aqueous-phase Si–Si bond scission by water (aided by H3PO4) in the Si(OH)3-SiH3 cluster model of Si, 3 further explicit waters, etchant at 1 mol/L, associative path | r2SCAN-D4/SMD//B3LYP-D4 (remark: this method missed its lab check) | Gibbs energy change ΔG for forming the prereaction complex from the separated reactants at 25 °C: 15.5 kJ mol⁻¹ | G(adduct intermediate) − G(separated reactants) at 25 °C: 69.5 kJ mol⁻¹ | Gibbs free energy of TS2 (Si–Si cleavage with 3 H transfers) relative to the separated reactants at 25 °C: 95.1 kJ mol⁻¹ | ΔG of the product complex vs. separated reactants (25 °C): -84.2 kJ mol⁻¹